crystal  case  method  remark  initial-state O 1s binding-energy shift (relative to its element's mean in the defect-free film) [eV]  initial-state O 1s binding-energy shift (relative to the same atom without the defect) [eV]
amorphous In-Zn oxide (In:Zn = 1:3)  O atom (bonded to 1 In and 3 Zn; 2.52 Å from the defect) at interstitial H (charge -1; as a hydroxyl; nearest metals Zn at 2.3 Å, Zn at 2.4 Å, Zn at 2.5 Å, Zn at 2.5 Å and Zn at 2.5 Å)  r²SCAN  not checked against measurements; a learned potential made the glass; it may ionize in a larger cell; metals trap two of the electrons, and in HSE06 such forms are almost never as stable as charge +1; without the cell's charged background, about 0.2 eV higher per unit of positive charge; with the core hole its sign may differ  -0.02  0.03
amorphous In-Ga-Zn-O (In:Ga:Zn = 2:1:3)  O atom (bonded to 1 Ga and 2 Zn; 3.69 Å from the defect) at an O vacancy (charge 0; the missing O was bonded to 1 In, 1 Ga and 1 Zn; nearest metals Ga at 1.7 Å, Zn at 1.7 Å, In at 2.2 Å, In at 3.0 Å and Zn at 3.3 Å)  r²SCAN  not checked against measurements; a learned potential made the glass; with the core hole its sign may differ  -0.23  0.00
amorphous In-Ga-Zn-O (In:Ga:Zn = 1:2:1)  O atom (bonded to 2 In, 1 Ga and 1 Zn; to 2 In and 1 Ga without the defect; 2.64 Å from the defect) at interstitial H (charge -1; as H on metal; nearest metals In at 1.7 Å, Ga at 2.5 Å, Ga at 3.1 Å, Ga at 3.1 Å and In at 3.2 Å)  r²SCAN  not checked against measurements; a learned potential made the glass; usually not the lowest form at this charge; without the cell's charged background, about 0.2 eV higher per unit of positive charge; with the core hole its sign may differ  0.30  -0.19
In-Zn-O in the amorphous phase (In:Zn at. ratio 1:1)  O atom (bonded to 2 In and 2 Zn; 3.93 Å from the defect) at an O vacancy with one H 2.0 Å away (charge -1; as H on metal; the missing O was bonded to 3 In and 1 Zn; the metals nearest to the vacant site are Zn at 1.5 Å, In at 2.0 Å, In at 2.3 Å, In at 2.8 Å and In at 3.0 Å)  r²SCAN  not checked against measurements; a learned potential made the glass; it may ionize in a larger cell; metals trap two of the electrons, and in HSE06 such forms are almost never as stable as charge +1; without the cell's charged background, about 0.2 eV higher per unit of positive charge; with the core hole its sign may differ  -0.32  -0.03
Ga-Zn-O in the amorphous phase (Ga:Zn at. ratio 2:1)  O atom (bonded to 1 Ga and 3 Zn; 3.16 Å from the defect) at an O vacancy holding two H (charge 0; as two H on metals; the missing O was bonded to 2 Ga and 1 Zn; nearest metals Ga at 2.0 Å, Zn at 2.0 Å, Ga at 2.3 Å, Ga at 3.2 Å and Ga at 3.2 Å)  r²SCAN  not checked against measurements; a learned potential made the glass; with the core hole its sign may differ  0.48  0.00
amorphous InGaZnO4 generated with a cooling rate of 3 K/ps  O atom (bonded to 1 In, 2 Ga and 1 Zn; to 2 Ga and 1 Zn without the defect; 3.83 Å from the defect) at an O vacancy with one H 2.1 Å away (charge -1; as H on metal; the missing O was bonded to 2 In, 1 Ga and 1 Zn; the metals nearest to the vacant site are In at 1.3 Å, In at 2.1 Å, Ga at 2.3 Å, Zn at 2.7 Å and Ga at 3.4 Å)  r²SCAN  not checked against measurements; a learned potential made the glass; metals trap two of the electrons, and in HSE06 such forms are almost never as stable as charge +1; without the cell's charged background, about 0.2 eV higher per unit of positive charge; with the core hole its sign may differ  0.71  0.56
In-Zn-O in the amorphous phase (In:Zn at. ratio 5:1)  O atom (bonded to 3 In and 1 Zn; 2.96 Å from the defect) at an O vacancy with one H 2.8 Å away (charge -1; as H on metal; the missing O was bonded to 3 In; the metals nearest to the vacant site are In at 1.5 Å, In at 1.9 Å, In at 2.3 Å, In at 2.8 Å and In at 3.4 Å)  r²SCAN  not checked against measurements; a learned potential made the glass; metals trap two of the electrons, and in HSE06 such forms are almost never as stable as charge +1; without the cell's charged background, about 0.2 eV higher per unit of positive charge; with the core hole its sign may differ  -0.05  -0.02
In-Zn-O in the amorphous phase (In:Zn at. ratio 2:1)  O atom (bonded to 3 In; 3.02 Å from the defect) at interstitial H (charge -1; as a hydroxyl; nearest metals In at 2.4 Å, In at 2.7 Å, In at 2.7 Å, In at 3.3 Å and In at 3.4 Å)  r²SCAN  not checked against measurements; a learned potential made the glass; it may ionize in a larger cell; metals trap two of the electrons, and in HSE06 such forms are almost never as stable as charge +1; without the cell's charged background, about 0.2 eV higher per unit of positive charge; with the core hole its sign may differ  0.18  0.07
amorphous In-Ga-Zn-O (In:Ga:Zn = 3:2:1)  O atom (bonded to 2 In, 1 Ga and 1 Zn; 3.66 Å from the defect) at an O vacancy with two H 2.1 and 4.1 Å away (charge +2; as one H on metal and a hydroxyl; the missing O was bonded to 1 In and 2 Ga; the metals nearest to the vacant site are Ga at 2.4 Å, In at 2.5 Å, Ga at 2.6 Å, In at 3.2 Å and In at 3.3 Å)  r²SCAN  not checked against measurements; a learned potential made the glass; without the cell's charged background, about 0.2 eV higher per unit of positive charge; with the core hole its sign may differ  0.82  0.28
In-Ga-O in the amorphous phase (In:Ga at. ratio 1:2)  O atom (bonded to 1 In and 2 Ga; 3.93 Å from the defect) at an O vacancy holding one H (charge -1; as H on metal; the missing O was bonded to 3 Ga; nearest metals Ga at 1.6 Å, Ga at 2.1 Å, Ga at 2.9 Å, In at 3.1 Å and In at 3.4 Å)  r²SCAN  not checked against measurements; a learned potential made the glass; metals trap two of the electrons, and in HSE06 such forms are almost never as stable as charge +1; includes a lasting rearrangement of the glass; without the cell's charged background, about 0.2 eV higher per unit of positive charge; with the core hole its sign may differ  -0.20  -0.15
amorphous In-Ga oxide (In:Ga = 1:1)  O atom (bonded to 1 In and 2 Ga; 3.20 Å from the defect) at an O vacancy (charge +2; the missing O was bonded to 2 In and 1 Ga; nearest metals In at 2.3 Å, In at 2.4 Å, Ga at 3.3 Å, In at 3.4 Å and In at 3.6 Å)  r²SCAN  not checked against measurements; a learned potential made the glass; without the cell's charged background, about 0.2 eV higher per unit of positive charge; with the core hole its sign may differ  0.23  -0.20
Ga-Zn-O in the amorphous phase (Ga:Zn at. ratio 5:1)  O atom (bonded to 3 Ga; 3.02 Å from the defect) at interstitial H (charge -1; as a hydroxyl; nearest metals Ga at 2.4 Å, Ga at 2.6 Å, Zn at 2.7 Å, Ga at 3.0 Å and Ga at 3.2 Å)  r²SCAN  not checked against measurements; a learned potential made the glass; metals trap two of the electrons; includes a lasting rearrangement of the glass; without the cell's charged background, about 0.2 eV higher per unit of positive charge; with the core hole its sign may differ  -0.16  -0.43
amorphous Ga2O3  O atom (bonded to 3 Ga; 2.66 Å from the defect) at an O vacancy holding one H (charge +1; as H on metal; the missing O was bonded to 3 Ga; nearest metals Ga at 1.8 Å, Ga at 2.2 Å, Ga at 2.3 Å, Ga at 3.1 Å and Ga at 3.6 Å)  r²SCAN  not checked against measurements; a learned potential made the glass; without the cell's charged background, about 0.2 eV higher per unit of positive charge; with the core hole its sign may differ  0.25  0.08
amorphous In-Ga-Zn oxide (In:Ga:Zn = 2:1:1)  O atom (bonded to 1 In, 2 Ga and 1 Zn; 2.86 Å from the defect) at interstitial H (charge -1; as a hydroxyl; nearest metals Zn at 2.6 Å, Ga at 2.7 Å, In at 2.7 Å, In at 2.7 Å and Zn at 3.1 Å)  r²SCAN  not checked against measurements; a learned potential made the glass; it may ionize in a larger cell; metals trap two of the electrons, and in HSE06 such forms are almost never as stable as charge +1; without the cell's charged background, about 0.2 eV higher per unit of positive charge; with the core hole its sign may differ  0.15  0.10
Ga-Zn-O in the amorphous phase (Ga:Zn at. ratio 1:2)  O atom (bonded to 1 Ga and 2 Zn; to 1 Ga and 3 Zn without the defect; 2.14 Å from the defect) at an O vacancy (charge +2; the missing O was bonded to 2 Ga and 2 Zn; nearest metals Zn at 2.1 Å, Ga at 2.2 Å, Ga at 2.5 Å, Zn at 2.6 Å and Zn at 3.1 Å)  r²SCAN  not checked against measurements; a learned potential made the glass; includes a lasting rearrangement of the glass; without the cell's charged background, about 0.2 eV higher per unit of positive charge; with the core hole its sign may differ  0.14  0.13
Ga-Zn-O in the amorphous phase (Ga:Zn at. ratio 1:5)  O atom (bonded to 4 Zn; 2.88 Å from the defect) at an O vacancy holding two H (charge +2; as one H on metal and a hydroxyl; the missing O was bonded to 2 Ga and 1 Zn; nearest metals Ga at 1.7 Å, Zn at 2.0 Å, Ga at 2.9 Å, Zn at 3.0 Å and Ga at 3.3 Å)  r²SCAN  not checked against measurements; a learned potential made the glass; without the cell's charged background, about 0.2 eV higher per unit of positive charge; with the core hole its sign may differ  0.27  0.12
amorphous In-Ga-Zn-O (In:Ga:Zn = 2:3:1)  O atom (bonded to 2 In and 1 Zn; 3.67 Å from the defect) at an O vacancy holding two H (charge +2; as one H on metal and a hydroxyl; the missing O was bonded to 1 In, 2 Ga and 1 Zn; nearest metals Ga at 1.8 Å, Ga at 2.3 Å, In at 2.4 Å, Zn at 2.8 Å and Ga at 3.4 Å)  r²SCAN  not checked against measurements; a learned potential made the glass; without the cell's charged background, about 0.2 eV higher per unit of positive charge; with the core hole its sign may differ  -0.46  0.10
Ga-Zn-O in the amorphous phase (Ga:Zn at. ratio 1:1)  O atom (bonded to 2 Ga and 1 Zn; 2.42 Å from the defect) at interstitial H (charge -1; as a hydroxyl; nearest metals Zn at 2.5 Å, Zn at 2.6 Å, Zn at 3.0 Å, Ga at 3.0 Å and Zn at 3.2 Å)  r²SCAN  not checked against measurements; a learned potential made the glass; metals trap two of the electrons; without the cell's charged background, about 0.2 eV higher per unit of positive charge; with the core hole its sign may differ  0.02  0.09
amorphous In-Ga-Zn-O (In:Ga:Zn = 1:4:1)  O atom (bonded to 2 In, 1 Ga and 1 Zn; 2.73 Å from the defect) at an O vacancy holding one H (charge -1; as H on metal; the missing O was bonded to 1 In, 2 Ga and 1 Zn; nearest metals Zn at 2.1 Å, In at 2.2 Å, Ga at 2.2 Å, Ga at 2.8 Å and Zn at 3.1 Å)  r²SCAN  not checked against measurements; a learned potential made the glass; it may ionize in a larger cell; metals trap two of the electrons, and in HSE06 such forms are almost never as stable as charge +1; without the cell's charged background, about 0.2 eV higher per unit of positive charge; with the core hole its sign may differ  -0.59  -0.30
amorphous In-Ga-Zn-O (In:Ga:Zn = 2:1:2)  O atom (neighbours Zn at 2.05 Å (which has 4 O), In at 2.10 Å (4 O), In at 2.15 Å (6 O), In at 2.17 Å (4 O); 2.68 Å from the defect) at an O vacancy with one H 2.2 Å away (charge -1; as H on metal; the missing O was bonded to 3 In and 1 Ga; the metals nearest to the vacant site are Ga at 1.6 Å, In at 2.2 Å, In at 2.5 Å, In at 2.5 Å and Ga at 3.4 Å)  r²SCAN  not checked against measurements; a learned potential made the glass; it may ionize in a larger cell; metals trap two of the electrons, and in HSE06 such forms are almost never as stable as charge +1; without the cell's charged background, about 0.2 eV higher per unit of positive charge; with the core hole its sign may differ  1.03  0.53
In-Zn-O in the amorphous phase (In:Zn at. ratio 1:2)  O atom (bonded to 1 In and 3 Zn; 3.81 Å from the defect) at an O vacancy with one H 2.9 Å away (charge -1; as H on metal; the missing O was bonded to 4 Zn; the metals nearest to the vacant site are Zn at 1.5 Å, Zn at 1.6 Å, Zn at 1.8 Å, Zn at 2.3 Å and Zn at 3.2 Å)  r²SCAN  not checked against measurements; a learned potential made the glass; it may ionize in a larger cell; metals trap two of the electrons, and in HSE06 such forms are almost never as stable as charge +1; without the cell's charged background, about 0.2 eV higher per unit of positive charge; with the core hole its sign may differ  -0.66  -0.20
amorphous In-Zn oxide (In:Zn = 1:5)  O atom (bonded to 4 Zn; 3.07 Å from the defect) at an O vacancy (charge 0; the missing O was bonded to 4 Zn; nearest metals Zn at 1.6 Å, Zn at 1.7 Å, Zn at 1.8 Å, Zn at 2.5 Å and In at 3.0 Å)  r²SCAN  not checked against measurements; a learned potential made the glass; it may ionize in a larger cell; with the core hole its sign may differ  -0.46  -0.11
In-Ga-O in the amorphous phase (In:Ga at. ratio 1:5)  O atom (bonded to 3 Ga; 2.69 Å from the defect) at an O vacancy holding two H (charge 0; as two H on metals; the missing O was bonded to 1 In and 2 Ga; nearest metals Ga at 2.0 Å, In at 2.0 Å, Ga at 2.4 Å, Ga at 3.0 Å and Ga at 3.2 Å)  r²SCAN  not checked against measurements; a learned potential made the glass; with the core hole its sign may differ  0.65  0.40
amorphous In-Ga oxide (In:Ga = 2:1)  O atom (bonded to 1 In and 2 Ga; 3.16 Å from the defect) at interstitial H (charge +1; as a hydroxyl; nearest metals In at 2.3 Å, In at 2.6 Å, In at 2.7 Å, In at 2.7 Å and Ga at 3.0 Å)  r²SCAN  not checked against measurements; a learned potential made the glass; without the cell's charged background, about 0.2 eV higher per unit of positive charge; with the core hole its sign may differ  0.12  0.01